DLPNO-CCSD(T)/CBS//B3LYP-D4 plus ωB97M-V/SMD solvation with no outer waters predicts that the binding of H4SiO4 to [Sb(H3SiO4)(OH)2] in water to give [Sb(H3SiO4)2(OH)(H2O)] (ligand, in any protonation state: silicate) (remark: not checked against measurements, and ωB97M-V/SMD's mean absolute error on binding constants is 9.3 log units) has a log10 of the equilibrium constant at 25 °C of -2.0.
HSE06//r2SCAN+rVV10 predicts that HF-covered 4H-SiC(11-20) (14.9 HF per nm², starting from the bare surface) (periodic surface cell, 1.07 nm² in area) (remark: a rebuilt layer, which a real surface needn't reach; r2SCAN+rVV10 missed its lab check on level shifts) has a highest occupied level of the slab's upper half (relative to vacuum) of -7.42 eV and a lowest unoccupied level of the slab's upper half (relative to vacuum) of -3.32 eV.
r2SCAN+rVV10 predicts that the etch step *Ga + *NH2 + HF(g) → *Ga-F + NH3(g) (HF turning NH2 into NH3; once the site has reacted with 1 HF) on (NH2 + H)/GaN(10-10) (1 NH2 per top Ga site, 1 H per top N site) (simulation box with 0.99 nm² in-plane area) (remark: the saddle covers only a later part of the step; the saddle may be that of another motion; so low a frequency is only rough) has a lower bound on the transition state's imaginary frequency of 63 cm-1.
harmonic transition-state theory on RPBE//rev-vdW-DF2 predicts that the reaction TiCl4* + SiH3* → TiCl3* + SiH3Cl* on Si/Ti-terminated C54-TiSi2(131) (axes a < b < c) (remark: the saddle has no imaginary mode on a rigid slab; the barrier may be too low, as DFT didn't follow the whole path) has a log10 of the forward rate constant in s⁻¹ (200 °C, per site at unit coverages) of 0.2, a log10 of the forward rate constant in s⁻¹ (300 °C, per site at unit coverages) of 2.5, a log10 of the forward rate constant in s⁻¹ (400 °C, per site at unit coverages) of 4.0 and a log10 of the backward rate constant in s⁻¹ (300 °C, per site at unit coverages) of -0.7.
HSE06 on r2SCAN geometries predicts that a Ga atom (bonded to 4 O; 3.54 Å from the defect) at an O vacancy holding one H (charge -1; as H on metal; the missing O was bonded to 2 Ga and 1 Zn; nearest metals Zn at 1.7 Å, Ga at 1.7 Å, Ga at 2.1 Å, Zn at 3.4 Å and Ga at 3.5 Å) in amorphous GaZnO_x (Ga/Zn = 1/1) (remark: such values missed their lab check; a learned potential made the glass; metals trap two of the electrons) has a quadrupole coupling C_Q of ⁷¹Ga of -22.7 MHz.
HSE06 on r2SCAN geometries predicts that an H atom (of a hydroxyl; nearest O at 0.963 and 2.45 Å; its O has Ga at 1.92 Å (which has 5 O), Zn at 2.04 Å (5 O)) at interstitial H (charge -1; as a hydroxyl; nearest metals Zn at 2.5 Å, Ga at 2.5 Å, Ga at 2.5 Å, Ga at 2.6 Å and Ga at 2.8 Å) in amorphous GaZnO_x (Ga/Zn = 5/1) (remark: such values missed their lab check, which had only other elements; a learned potential made the glass; metals trap two of the electrons; includes a lasting rearrangement of the glass) has a quadrupole coupling C_Q of ²H of 0.312 MHz and a field-gradient asymmetry η of 0.04.
RPBE//rev-vdW-DF2 predicts that dissociation of adsorbed CH2NH into CH2N* and H* on Al-terminated ZrAl3(110) (D0₂₃ structure) (remark: not checked against measurements) has a reaction energy (each species adsorbed separately) of -0.36 eV.
PBEsol gives wz-GaN:Zn,W with 37.5% Zn and 12.5% W as percentages of all cation sites (stress-free, one Ga24Zn18W6N48 SQS, most favourable unconstrained ferroelectric reversal path identified in a cell of 48 f.u.) (remark: not checked against measurements; a structure has almost no gap, so the k-mesh may be too coarse) a switching barrier of 68.1 meV per formula unit.
rev-vdW-DF2 predicts that the reaction Al(dmap)I* → AlI* + dmap* on Al-terminated NiAl(100) (dmap: 1-dimethylamino-2-propoxide) (remark: this method puts whole depositions too far uphill) has a reaction energy (each species adsorbed separately) of -0.21 eV.
r2SCAN+rVV10 predicts that Hf0.5Zr0.5O2:(Si,Ce) in the polar Pca2₁ phase, on 3.12% and 3.12% of cation sites respectively (mechanically free, single SQS configuration Hf15Zr15SiCeO64, uniform polarization flip, spacer layers turn polar and polar layers turn into spacers) (remark: not checked against measurements; another path to the same state is lower) has a switching barrier of 81.4 meV per formula unit.
harmonic transition-state theory on optB88-vdW//rev-vdW-DF2 predicts that isomerization of the cyclic adsorbate cyclo[C(O)CCCHCHCH]* to ring-opened CCCHCHCHCO* on Ir(100) (remark: the same calculation in rev-vdW-DF2 missed its lab check on barriers) has a log10 of the forward rate constant in s⁻¹ (200 °C) of 5.6, a log10 of the forward rate constant in s⁻¹ (300 °C) of 6.9, a log10 of the forward rate constant in s⁻¹ (400 °C) of 7.9 and a log10 of the backward rate constant in s⁻¹ (300 °C) of 2.0.
r2SCAN ΔSCF predicts that the aluminum–vacancy complex (Al_Sc–V_O) in C-type Sc2O3 (charge +2, on the Sc site with 6 O at 2.08 to 2.16 Å, atom: Sc with 5 O at 1.97 to 2.10 Å, 2.3 Å from the defect) (remark: such values missed their lab check, which had only other elements) has a core-level Sc 2p binding-energy shift (relative to the same site in the perfect crystal) of 0.40 eV, a core-level Sc 2p binding-energy shift (relative to the mean over Sc's sites in the perfect crystal) of 0.47 eV, an initial-state part of the Sc 2p shift (relative to the same site in the perfect crystal) of 0.44 eV and a final-state (screening) part of the Sc 2p shift (relative to the same site in the perfect crystal) of -0.04 eV.
r2SCAN on HSE06 geometries predicts that the sulfur–strontium complex (S_O–Sr_Hf) in monoclinic HfO2 in No. 14 (charge +1, spin 1/2, on the O site with 3 Hf at a mean 2.08 Å, about C1 symmetry, nucleus: O with 1 S at 2.03 Å and 3 Hf at 2.15 to 2.21 Å, 2.03 Å from the atom with the most spin) (remark: this charge is never the stable one; in a test radical the isotropic part was over 25% off the all-electron value) has an isotropic ¹⁷O hyperfine coupling a of -59.5 MHz and an axial ¹⁷O hyperfine coupling b (A∥ = a + 2b) of -35.6 MHz.
transition-state theory on ωB97M-V//r2SCAN+rVV10 predicts that the ligand transfer F* + SiBr4 → Br* + SiFBr3, which hands Br to a top Al atom (originally bonded to 2 O and 2 F) on fluorinated α-phase Al2O3(0001) with 10.2 F per square nanometre (periodic surface cell, 1.37 nm² in area) (remark: r2SCAN+rVV10 missed its lab check on barriers; the starting site has a lower form) has a log10 of the rate of crossing the barrier in s⁻¹ (from the gas at 1 Torr, per free site, 150 °C) of -2.3, a log10 of the rate of crossing the barrier in s⁻¹ (from the gas at 1 Torr, per free site, 250 °C) of -1.9, a log10 of the rate of crossing the barrier in s⁻¹ (from the gas at 1 Torr, per free site, 350 °C) of -1.5, a log10 of the rate constant of crossing the barrier in s⁻¹ (from the adsorbed state, 150 °C) of 5.4, a log10 of the rate constant of crossing the barrier in s⁻¹ (from the adsorbed state, 250 °C) of 6.7 and a log10 of the rate constant of crossing the barrier in s⁻¹ (from the adsorbed state, 350 °C) of 7.5.
r2SCAN with half a core hole gives an O atom (neighbours In at 2.03 Å (which has 5 O), In at 2.04 Å (5 O), In at 2.36 Å (6 O); 3.99 Å from the defect) at an O vacancy (charge 0; the missing O was bonded to 1 In, 1 Ga and 2 Zn; nearest metals In at 1.6 Å, Zn at 1.8 Å, Ga at 2.3 Å, Zn at 2.8 Å and Ga at 3.4 Å) in a-InGaZnO4 model prepared by cooling at 270 K/ps (convolved with a 1 eV broadening function, energies calibrated on the observed peak of ZnO) (remark: such values missed their lab check; a learned potential made the glass) an onset of the O K-edge absorption (where the cross-section reaches 0.25 Mb) of 530.82 eV, a centroid of the O K-edge absorption (over 528 to 548 eV) of 538.45 eV, a peak energy of the O K-edge absorption (1st of 4 peaks) of 532.7 eV, a peak energy of the O K-edge absorption (2nd of 4 peaks) of 535.4 eV, a peak energy of the O K-edge absorption (3rd of 4 peaks) of 537.5 eV and a peak energy of the O K-edge absorption (4th of 4 peaks) of 543.8 eV.
r2SCAN+rVV10 gives formerly bare ZrN(100) after exchanging 1.2 N per nm² for F at 3 F per N (periodic surface cell, 0.84 nm² in area) a mean Bader charge before the modification (surface Zr bonded to 1 F of the added atoms) of 1.99 e, a mean Bader charge after the modification (surface Zr bonded to 1 F of the added atoms) of 2.01 e, a mean length of the intact back bonds to N before the modification (surface Zr bonded to 1 F of the added atoms) of 2.263 Å and a mean length of the intact back bonds to N after the modification (surface Zr bonded to 1 F of the added atoms) of 2.286 Å.
r2SCAN with semicore states gives a Ga atom (bonded to 4 O at 1.83 to 1.85 Å) in In-Ga-Zn oxide (amorphous, 1:4:1 metal atomic ratio) (quenched structure 7, no defects) (remark: such values missed their lab check; a learned potential made the glass) a quadrupole coupling C_Q of ⁷¹Ga of 17.6 MHz.
r2SCAN with half a core hole predicts that an O atom (neighbours Ga at 1.85 Å (which has 4 O), Ga at 1.87 Å (5 O), Zn at 2.00 Å (4 O), Ga at 2.14 Å (5 O)) in In-Ga-Zn oxide (amorphous, 1:2:1 metal atomic ratio) (sample 7, generated by quenching, no defect introduced, smeared by 1 eV, energy axis anchored to the peak position measured for ZnO) (remark: such values missed their lab check; a learned potential made the glass) has an onset of the O K-edge absorption (where the cross-section reaches 0.25 Mb) of 533.34 eV, a centroid of the O K-edge absorption (over 528 to 548 eV) of 539.65 eV, a peak energy of the O K-edge absorption (1st of 3 peaks) of 536.7 eV, a peak energy of the O K-edge absorption (2nd of 3 peaks) of 539.7 eV and a peak energy of the O K-edge absorption (3rd of 3 peaks) of 544.1 eV.
HISS gives V_O defect in the interface region of a-La2O3 on a-SiO2 (0.3 Å from interface 1 in a-SiO2, coordinated by 2 La and 1 Si) (remark: one site in one model; not converged with the cell's size; the same calculation in HSE06 missed its lab check) a transition level above valence band of amorphous La2O3 (+2/0) of 2.94 eV.
RPBE on rescaled r2SCAN geometries predicts that decohesion at a (001) layer of copper atoms substituting for molybdenum in MoSi2 in No. 139 (C11b structure, 2.44 Cu per nm² or 1 per 4 primitive cells of the plane, charge-neutral cell, cleaved between atomic planes 1.33 Å apart, Si-terminated on both sides) (remark: not checked against measurements) has a change in the relaxed work of separation per Cu atom (its segregation energy from the crystal to the new surface, negative if it embrittles) of -1.96 eV, a relative change in the relaxed work of separation (from the pure crystal's) of -17.4 % and a relaxed work of separation (both faces together) of 3.59 J/m².
r2SCAN on rescaled PBEsol geometries gives a freestanding 1.8 nm thick membrane with (111) surface orientation, made of Ni in No. 225 (at 300 K, for charge transport in the [1-21] direction in a slab of 9 atomic planes) (remark: not checked against measurements) a ballistic conductance per width of 33.2 G₀/nm, a ballistic conductance per cross-sectional area of 1.42 ×10¹⁵ S/m², a ratio to the bulk's ballistic conductance per area of 0.847, a ratio to the bulk's conductivity (at the same constant relaxation time) of 0.900 and a share of the ballistic conductance in the majority spin channel of 37 %.
BEEF-vdW on rescaled rev-vdW-DF2 geometries predicts that atomic S on the Si-terminated IrSi(011) surface (axes b < a < c, 1.3 S atoms/nm², most stable site) (remark: the same calculation in rev-vdW-DF2 missed its lab check on pure metals) has an adsorption energy (S taken from gaseous H2S minus H2, negative if exothermic) of -1.06 eV.
harmonic transition-state theory on r2SCAN+rVV10//rev-vdW-DF2 gives SiH2Cl2* → SiH2Cl* + Cl* on F-precovered, Si-terminated TaSi2(10-12) (15.7 F/nm²) (slab area 1.53 × 10⁻¹⁴ cm² per cell) (remark: the same calculation in rev-vdW-DF2 missed its lab check on clean surfaces' barriers; the layer has a lower arrangement that the search missed; the surface itself rearranges; counts from the reactant's rearranged layer; the top may be too high, as its layer is in a higher form than the reactant's; the search may have missed a lower arrangement of the layer; may include a further rebuilding of the surface) a log10 of the reaction probability per collision from the gas (300 °C, if the layer doesn't block it) of -29.0.
r2SCAN-D4//ωB97X-D3(BJ) gives the gas-phase abstraction Mo(PhEt)2 + OH → Mo(cyclo[C(CH2CH2)CHCHCHCHCH])(PhEt) + H2O (PhEt: ethylbenzene) (remark: the same calculation in ωB97M-V missed its lab check on transition metals' reaction enthalpies) a reaction enthalpy at 298 K of -75.4 kJ/mol.
ωB97X-D3(BJ) gives gaseous Cu(MeCp)2 (name: bis(methylcyclopentadienyl)copper) a zero-point energy of 6.045 eV.
r2SCAN gives an O atom (bonded to 3 Ga; 2.97 Å from the defect) at interstitial H (charge -1; as a hydroxyl; nearest metals Ga at 2.2 Å, In at 2.6 Å, Ga at 2.8 Å, Ga at 2.8 Å and Ga at 3.1 Å) in amorphous InGaO_x (In/Ga = 1/5) (remark: such values missed their lab check; a learned potential made the glass; metals trap two of the electrons, and in HSE06 such forms are almost never as stable as charge +1; includes a lasting rearrangement of the glass) a quadrupole coupling C_Q of ¹⁷O of 5.74 MHz and a field-gradient asymmetry η of 0.50.
r2SCAN with HSE06 band edges predicts that interstitial ruthenium in Al3YN4 in No. 8 (chemically ordered alloy, growth conditions giving the lowest formation energy, Δμ(Ru) = 0 eV with respect to elemental Ru) (remark: a lower state may be missing; the guest may have taken a host atom's site; not checked against measurements) has a formation energy with Fermi level at valence band top (charge +1) of 1.43 eV.
RPBE gives Mg-doped Σ13 (31-40)[0001] symmetric tilt grain boundary in hcp Ru (1 solute atom per 0.83 nm²) (remark: only its sign in r2SCAN was checked against measurements; the host has moments that may be an artifact) a Rice-Wang change in the work of separation per solute atom (negative if embrittling) (solute left where the cleavage finds it) of -0.62 eV.
ωB97M-V//ωB97X-D3(BJ) predicts that the gas-phase dissociation Pt(OH)(acac)⁺ → Pt(acac)⁺ + OH (acac: acetylacetonato) (remark: not checked against measurements) has a dissociation energy at 0 K of 2.73 eV.
ωB97M-V//ωB97X-D3(BJ) gives the gas-phase dissociative electron attachment e⁻ + Nb(O)HEt2 → Nb(O)Et2 + H⁻ (remark: not checked against measurements) a thermochemical threshold energy at 0 K of 2.25 eV.
rev-vdW-DF2 predicts that an ordered monolayer of the sulfonic acid C6H6O3S (R-SO3H → RSO3* + H*, R = phenyl, H* on a surface anion) on bare tetragonal SrTiO3(001), TiO2-ended (3.3 molecules per nm², 1 per cell) (remark: this kind of calculation missed its lab check; such tilts were far too large) has a tilt of the tails from the surface normal of 41 degrees.
ωB97M-V/SMD//B3LYP-D4 with no outer waters gives aqueous [CuI2(H2O)3] (square pyramidal, doublet) an intrinsic atomic orbital charge on Cu of 1.10 e, a mean intrinsic atomic orbital charge per I ligand of -0.64 e, a mean intrinsic atomic orbital charge per water ligand of 0.06 e, an intrinsic atomic orbital charge on the most positive H of 0.434 e and a spin population on Cu of 0.54.